DFT results

r2SCAN+rVV10 predicts that triclinic Ga3P3Se2S10 [P1] has a D_calc of 3.17 g cm⁻³, an energy relative to competing phases of 3 meV atom⁻¹ and a cohesive energy per atom of 3.59 eV per atom. r²SCAN gives cubic MgPdZn2 [Fm-3m] a D_calc of 7.29 g cm⁻³, an energy relative to competing phases of 82 meV atom⁻¹, a cohesive energy per atom of 2.56 eV per atom and a D(E_F) of 0.27 per eV per atom. r2SCAN+rVV10 predicts that monoclinic KGeI3 [Cc] has a D_calc of 4.38 g cm⁻³, an energy relative to competing phases of 10 meV atom⁻¹ and a cohesive energy per atom of 2.72 eV per atom. r²SCAN gives triclinic LaCd2SbO6 [P-1] a D_calc of 7.18 g cm⁻³, an energy relative to competing phases of 16 meV atom⁻¹ and a cohesive energy per atom of 4.64 eV per atom.